DFT results

Calculations on Al-site Y complexed with Al-site Si in 2H-AlN (in the q = -1 charge state) with DFT (r2SCAN) (remark: such values missed their lab check) yield an initial-state N 1s core-level binding energy shift relative to the pristine crystal for an atom 1.5 Å from the defect center of -0.82 eV, a nitrogen 1s initial-state chemical shift in binding energy, referenced to the perfect lattice, for the atom with the 4th highest value among 4 distinct kinds lying 2.6 Å from the centre of the defect of -1.25 eV, a N 1s BE shift vs. the defect-free crystal in the initial-state approximation (single atom 2.6 Å from the defect centre, 3rd highest in value of 4 environments at this distance) of -0.84 eV, a N 1s BE shift vs. defect-free bulk in the initial-state approximation (single atom 2.6 Å from the defect centre, 2nd highest in value of 4 environments at this distance) of -0.47 eV, a N 1s binding energy shift from the defect-free crystal in the initial-state approximation, for one atom 2.6 Å from the defect centre (highest value of 4 site types at this distance) of -0.10 eV and an initial-state N 1s core-level binding energy shift relative to the pristine crystal for an atom 3.3 Å from the defect center of 0.05 eV.
With r²SCAN on r²SCAN+rVV10 geometries, we obtain for the reaction Si-Si + HBr → Si-Br + H-Si of one molecule with one Si-Si bond in H₁₂Si₁₀₈ model of a-Si:H with 10% H (at one 2.43 Å bond picked for a low product, with the attacked Si bonded to 4 Si, and the leaving Si to 4 Si at angles of 62°, 91° and 119° to the bond) (remark: the same calculation in r2SCAN+rVV10 missed its lab check on reaction energies; a learned potential made the glass; some cells of the glass have a lower form; the molecule falls apart with no barrier) a reaction energy relative to the gas-phase molecule and the pristine glass (negative = exothermic) of -1.28 eV.
Calculations on the reaction Al(CH3CH(CH2)CH3)3* → Al(CH3CH(CH2)CH3)2* + CH3CH(CH2)CH3* on Al-terminated RuAl(100) precovered with 2.5 (Cp) per nm² (surface cell area 1.61 nm²) with rev-vdW-DF2 (remark: this method missed its lab check on clean surfaces' barriers; the clean surface was searched harder than the layer; it binds differently on the clean surface) yield a change in transition-state energy from the clean surface, with both energies relative to the gas of 0.82 eV.
Calculations on the reaction O-WCl3(OH)* + H2O → O-WCl2(OH)2* + HCl (co-reactant's ligand exchange; following O-H* + WCl5 → O-WCl4* + HCl and then O-WCl4* + H2O → O-WCl3(OH)* + HCl; the grafted W is bonded to one O and one OH of the surface) on SiO₂(101) surface (α-cristobalite) bearing 4.9 OH/nm² as single silanols (1.63 nm² surface cell) with transition-state theory on r²SCAN+rVV10 (remark: this method missed its lab check on barriers; a higher saddle may lie on the way; a lower path may exist; the products lie above the transition state) yield a log10 of the gas-surface reaction rate in s⁻¹ per free site at a reactant gas pressure of 1 Torr and 300 °C of 3.2, a log10 of the gas-surface reaction rate in s⁻¹ per free site at a reactant gas pressure of 1 Torr and 400 °C of 3.1, a log10 k_ads→TS (k in s⁻¹) at 100 °C of -1.2, a log10 k_ads→TS (k in s⁻¹) at 200 °C of 1.6, a log10 k_ads→TS (k in s⁻¹) at 300 °C of 3.5 and a log10 k_ads→TS (k in s⁻¹) at 400 °C of 4.8.
Calculations on a surface O atom (bonded to H and 2 Mo; donating an H bond to O; 0.5 Å above the adsorbate-free surface's top heavy atom) beside reacted 2,2,6,6-tetramethyl-3,5-heptanedione (enol) (split into C11H19O2 (on Mo) and H (on O)) on half-monolayer (2×1) phase of O in triply coordinated sites on Mo(110) (surface concentration Γ = 0.55 nm⁻²) with r²SCAN ΔSCF on r²SCAN+rVV10 geometries (remark: its lab check passed, but had no case like this; other products may be lower) yield an O 1s BE (vs. E_F, one-point calibration to experiment) of 531.29 eV.
With r²SCAN with HSE06 band edges, we obtain for Mg-site Co in orthorhombic ordered Mg₀.₅Zn₀.₅O [No. 26] (ordered alloy, under the most favorable growth conditions for the defect, Δμ_Co = 0 eV and Δμ_Mg = -3.52 eV relative to the elemental phases) (remark: the host itself is unstable; the chemical potentials are unsure; not checked against measurements) a defect formation energy at the valence band maximum (q = +2) of -2.56 eV, a defect formation energy at the valence band maximum (q = +1) of -1.98 eV, a defect formation energy at the valence band maximum (q = 0) of -0.02 eV and a formation energy with the Fermi level at midgap of -0.05 eV.
With HSE06//r²SCAN+rVV10, we obtain for the reaction O(surface) + 2 HBr(g) → 2 Br(surface) + H2O(g) on initially bare wurtzite ZnO(10-10), after replacing 1.5 O per nm² by 2 Br each (1.34 nm² cell) (remark: not checked against measurements; a rebuilt layer, which a real surface needn't reach) a mean ΔE_rxn from 0.7 nm⁻² up to this coverage of -2.85 eV.
Calculations on the etch step *AlBr + HBr(g) → *AlBr-Br + H (on 1 O), where Br is shared with Al (HBr splitting its H-Br bond; once the site has reacted with 1 HBr) on pristine α-Al₂O₃(11̄02) (1.22 nm² surface cell) with r²SCAN+rVV10 (remark: not checked against measurements) yield an energy change on adsorption of the intact reactant (negative if bound) of -0.68 eV and a product energy relative to the separated reactants of -0.59 eV.
With r²SCAN with half a core hole, we obtain for an O atom (neighbours Zn at 1.94 Å (which has 4 O), Zn at 1.97 Å (4 O), Zn at 2.07 Å (4 O), In at 2.14 Å (6 O)) in amorphous In-Zn oxide (In:Zn = 1:2) (defect-free, quenched sample 2, 1 eV broadening, energy scale calibrated to ZnO's measured peak) (remark: not checked against measurements; a learned potential made the glass) an absolute height of the 1st of 4 peaks in the oxygen K-edge absorption spectrum of 1.19 Mb, an O K-edge XAS intensity at the top of peak 2 of 4 (as a cross section) of 1.21 Mb, a photoabsorption cross-section σ at the 3rd of 4 O K-edge peaks of 1.09 Mb and a photoabsorption cross-section σ at O K-edge peak 4 of 4 of 0.49 Mb.
With DFT (r2SCAN), we obtain for an interstitial H atom in amorphous InGaSnZnO of composition In:Ga:Sn:Zn = 2:1:1:2 (averaged over all O with 1 In and 3 Zn nearest neighbours) (remark: a learned potential made the glass; not checked against measurements) a ΔE_site relative to the average oxygen site (charge +1) of -0.24 eV.
With DFT (r2SCAN), we obtain for a Ga atom (with a share of the trapped electrons; neighbours O at 1.89, 1.89 and 1.92 Å; nearest metal Ga at 2.51 Å; 1.46 Å from the defect) at an O vacancy (charge 0; the missing O was bonded to 2 Ga and 1 Zn; nearest metals Ga at 1.5 Å, Ga at 1.6 Å, Zn at 3.3 Å, Ga at 3.3 Å and Ga at 3.5 Å) in gallium zinc oxide (amorphous, 2 Ga per 1 Zn) (remark: not checked against measurements; a learned potential made the glass; with the core hole its sign may differ) an initial-state ΔBE(Ga 1s) vs. the Ga mean in the defect-free film of -0.28 eV and an initial-state Ga 1s core-level binding energy shift relative to the same atom in the defect-free structure of 0.09 eV.
With transition-state theory with Eckart tunneling on PW6B95-D3(BJ)//ωB97X-D3(BJ), we obtain for the gas-phase protolysis NiCp2 + HBr → NiCpBr + CpH (remark: the same calculation in ωB97M-V missed its lab check on rates; part of the path wasn't followed, so the barrier may be higher) a common logarithm of the high-pressure limiting rate coefficient in cm³ molecule⁻¹ s⁻¹ at 100 °C of -21.7, a common logarithm of the high-pressure limiting rate coefficient in cm³ molecule⁻¹ s⁻¹ at 200 °C of -19.8, a common logarithm of the high-pressure limiting rate coefficient in cm³ molecule⁻¹ s⁻¹ at 300 °C of -18.5 and a common logarithm of the high-pressure limiting rate coefficient in cm³ molecule⁻¹ s⁻¹ at 400 °C of -17.6.
With RPBE//rev-vdW-DF2, we obtain for the surface step MoF₆* + H* → MoF₅* + HF* on the Mo/Si-terminated (110) surface of tetragonal MoSi₂ (remark: this method puts whole depositions too far uphill) a ΔE_rxn (species adsorbed separately) of -0.52 eV.
With transition-state theory with Eckart tunneling on PBE0-D3(BJ)//ωB97X-D3(BJ), we obtain for BH₂Br + SiH₄ → BH₃ + SiH₃Br (gas-phase ligand exchange) (remark: not checked against measurements) a common logarithm of the high-pressure limiting rate coefficient in cm³ molecule⁻¹ s⁻¹ at 100 °C of -17.8, a common logarithm of the high-pressure limiting rate coefficient in cm³ molecule⁻¹ s⁻¹ at 200 °C of -16.7, a common logarithm of the high-pressure limiting rate coefficient in cm³ molecule⁻¹ s⁻¹ at 300 °C of -16.0 and a common logarithm of the high-pressure limiting rate coefficient in cm³ molecule⁻¹ s⁻¹ at 400 °C of -15.4.
Calculations on the reaction CHCOH* → CCOH* + H* on Al/Cu-terminated η2-CuAl(001) (axes b < c < a) with RPBE//rev-vdW-DF2 (remark: not checked against measurements) yield a ΔE_rxn (species adsorbed separately) of 0.85 eV.
With DD-r²SCAN, we obtain for the F interstitial complexed with Si-site Al in 4H-SiC [No. 186] (hexagonal Si site, spin moment 1 μB in charge state -1 and 0 μB in charge state -2) (remark: one charge is never the lowest (negative U); the pair isn't bound at some charges; such barriers missed their lab check, and real ones can be far lower) a classical thermal barrier for electron capture from the 1D configuration-coordinate model, starting charge state -1 of 0.20 eV.
With DFT (r2SCAN), we obtain for the carbon vacancy at the 30° Shockley partial dislocation core in cubic C [No. 227] (Burgers vector 1/6⟨112⟩, line along ⟨110⟩, glide plane (111), core structure: glide set, with its core atoms paired along the line, one defect per 10.1 Å of line) (remark: not checked against measurements) a charge transition level ε(+1/0) at the dislocation core, relative to the bulk VBM of 0.40 eV, a charge transition level ε(0/-1) at the dislocation core, relative to the bulk VBM of 1.99 eV, a charge transition level ε(-1/-2) at the dislocation core, relative to the bulk VBM of 3.51 eV, a charge transition level ε(+1/0) in the bulk, relative to the VBM of 0.39 eV, a charge transition level ε(0/-1) in the bulk, relative to the VBM of 1.81 eV and a charge transition level ε(-1/-2) in the bulk, relative to the VBM of 4.19 eV.
With rev-vdW-DF2//r²SCAN+rVV10, we obtain for the reaction Zn* + 2 F* + HCl(g) → Zn vacancy + ZnFCl(g) + HF(g) at a top Zn atom (originally bonded to 5 F) on ZnF₂ (101) (1.32 nm² surface cell) (remark: r2SCAN+rVV10 missed its lab check on which materials etch) an overall reaction energy, normalised to the number of atoms removed of 2.38 eV.
Calculations on H interstitial (H_i) near the interface, o-Hf₀.₅Zr₀.₅O₂(100) on a-Al₂O₃ (0.1 Å inside a-Al₂O₃ from interface 1, coordinated by 1 O (q = +1) or 2 Al (q = -1)) with DFT (r2SCAN) (remark: one site in one model; the H stays a proton, with its electrons on the stack's own atoms; its depth differs with its charge; the same calculation in HSE06 missed its lab check) yield an effective correlation energy U (negative for negative-U behavior), charge state 0 of -2.20 eV.
Calculations on N-site S complexed with Ga-site Cd in wurtzite GaN (charge +1, spin 1/2, about C1 symmetry, nucleus: S with 3 Ga at 2.22 to 2.24 Å and 1 Cd at 2.40 Å, part of the defect, 3.48 Å from the atom with the most spin) with hybrid DFT (HSE06) (remark: the isotropic part lacks core polarization) yield an isotropic component of the sulfur-33 hyperfine interaction of -0.89 MHz and a dipolar part T of the ³³S hyperfine tensor (A∥ = A_iso + 2T) of 2.77 MHz.
With ωB97M-V/SMD//B3LYP-D4 with no outer waters, we obtain for aqueous-phase [Ce(C₅HF₆O₂)(H₂O)₆]2+ (square antiprismatic, doublet, ligand bound by 2 carbonyl O; ligand, in any protonation state: hexafluoroacetylacetonate) a WBO(Ce–O, ligand carbonyl) of 0.38, a lowest Ce–OH2 Wiberg bond index of 0.30 and a highest Wiberg bond index (WBI) between Ce and a coordinated water molecule of 0.32.
With ωB97M-V/C-PCM//B3LYP-D4, we obtain for the aqueous oxidation of the Zn-Se bond of Zn(OH)(H2O)2-SeH (a cluster model of ZnSe) by Br2 (3 further explicit waters, etchant at 1 mol/L, multistep oxidation) (remark: this method missed its lab check; in ωB97M-V/SMD it lies below a neighboring minimum, so is no barrier from that side; includes the metal's uptake of water; the metal may hold too few waters) a Gibbs energy of the second transition state relative to the separated reactants (Zn-Se breaks and Br-Br breaks, 25 °C) of -61.4 kJ/mol.
With r²SCAN+rVV10, we obtain for Pt_2 cluster on monolayer MoSe₂ (unreacted on the surface) (remark: this method missed its lab check; the flat form isn't level) a heaped or upright minus flat-lying energy difference of 0.35 eV.
Calculations on a Ga dangling bond (backed by three N) with added OH near the interface of SiO2 on the polar faces of Al0.25Ga0.75N (0.5 Å into the Al0.25Ga0.75N from interface 1, the metal face, (0001), of Al0.25Ga0.75N against SiO2) with DFT (r2SCAN) (remark: one site in one model; shallow levels aren't counted; a lower structure may be missing; the passivant also bonds to other atoms) yield a stable charge state q for E_F anywhere in the Al₀.₂₅Ga₀.₇₅N band gap of 0.00 e.
With TASK on r²SCAN geometries, we obtain for Cd-doped GaP (F-43m, 6.25% of Ga sites substituted, 1.5×10²¹ cm⁻³) (neutral dopants on a regular lattice, r2SCAN cell of the dopant-free crystal, SOC off) (remark: not checked against measurements) a Fermi-surface band velocity as a fraction of the undoped band's, corrected for folding by the dopant superlattice of 0.94, a Fermi-surface spectral weight of the unfolded band of 73 %, a Cd character of the band at the Fermi surface of 6.8 % and a host band weight on the substitution site before doping (at the Fermi surface) of 1.7 %.
With DFT (r2SCAN), we obtain for Al-site Pb in monoclinic ordered Ga₀.₁₂₅Al₀.₈₇₅N [No. 8] (alloy with ordered site occupancy, 2a crystallographic site with 4 adjacent nitrogen atoms, 1.90 Å away on average) a nearest-neighbor Pb-N distance (charge state +1) of 2.11 Å, an off-center distance of the Pb dopant, charge state +1 of 0.01 Å, a nearest-neighbor Pb-N distance (charge state 0) of 2.20 Å, an off-center distance of the Pb dopant, charge state 0 of 0.04 Å, a nearest-neighbor Pb-N distance (charge state -1) of 2.26 Å and an off-center distance of the Pb dopant, charge state -1 of 0.13 Å.
With hybrid DFT (HSE06), we obtain for an O vacancy complexed with O-site C in ferroelectric orthorhombic HfO₂ (charge +1, spin 1/2, on the O site with 4 Hf at a mean 2.18 Å and the O site with 4 Hf at a mean 2.18 Å, about C1 symmetry, nucleus: C with 4 Hf at 2.15 to 2.44 Å, part of the defect and with the most spin) (remark: this charge is never the stable one; the electron may be partly the host's own) a principal ¹³C hyperfine coupling constant of smallest magnitude of -17.2 MHz, a middle principal component of the carbon-13 HFC tensor (ordered by magnitude) of -19.3 MHz, a largest-magnitude principal value of the ¹³C hyperfine tensor of 155 MHz and a core spin-polarisation contribution to the ¹³C Fermi contact term of -68.5 MHz.
With hybrid DFT (HSE06), we obtain for migration of the Ca_B–V_B pair in cubic BN [No. 216] (path: the lowest for long-range travel, charge -4) (remark: not checked against measurements) an E_mig of 4.06 eV, a migration volume (positive if pressure raises the barrier) of 0.1 Å³, a lowest slope of migration energy vs. tensile biaxial strain in the (001) plane among hop orientations of -138 meV/%, a strain derivative of the migration barrier for biaxial strain in the (001) plane (tensile positive), maximum over orientations of 221 meV/%, a min. dE_m/dε over orientations (uniaxial stress ∥ [110], tensile ε > 0) of -235 meV/% and a (∂E_m/∂ε)_max over orientations, uniaxial stress along [110], tension positive of 216 meV/%.
Calculations on an O atom (bonded to 1 Ga and 3 Zn at 1.88 to 2.02 Å) in gallium zinc oxide (amorphous, 1 Ga per 5 Zn) (quenched, defect-free, sample ID 7) with HSE06 on r²SCAN geometries (remark: such values missed their lab check; a learned potential made the glass) yield a C_Q(¹⁷O) of -3.48 MHz.
With harmonic transition-state theory on rev-vdW-DF2, we obtain for the decomposition of surface-bound H₂O to surface-bound OH and H on Si-terminated PtSi(011) (b < a < c) bearing an Si precoverage of 15.8 per nm² (surface cell area 1.58 nm²) (remark: this method missed its lab check on clean surfaces' barriers; the surface itself rearranges; the layer rearranges into a lower form than its reference; an adsorbed state may be short-lived; the search may have missed a lower arrangement of the layer) a log10 of the reverse rate constant in s⁻¹ at 300 °C, per site at unit coverages of -3.0.
With LC-ωPBE-D3(BJ)/SMD//B3LYP-D4 with no outer waters, we obtain for the aqueous conversion of [Sc(C2H7O7P2)(H2O)6]²⁺ (square antiprismatic, singlet, ligand bound by 2 phosphoryl O, protonated at alcohol O and phosphoryl O ×3) to [Sc(C2H7O7P2)(H2O)5]²⁺ (capped trigonal prismatic, singlet, ligand bound by 2 phosphoryl O, protonated at alcohol O and phosphoryl O ×3) (balanced by liquid water; ligand, in any protonation state: 1-hydroxyethane-1,1-diphosphonate) (remark: not checked against measurements) a standard Gibbs free energy change at 25 °C of -11.9 kJ/mol.
With HSE06 on r²SCAN geometries, we obtain for an O atom (bonded to 3 Ga at 1.85 to 1.96 Å) (the higher in coupling of 2 such) in indium gallium oxide (amorphous, 1 In per 2 Ga) (quenched, defect-free, sample ID 4) (remark: such values missed their lab check; a learned potential made the glass) a C_Q(¹⁷O) of 5.88 MHz.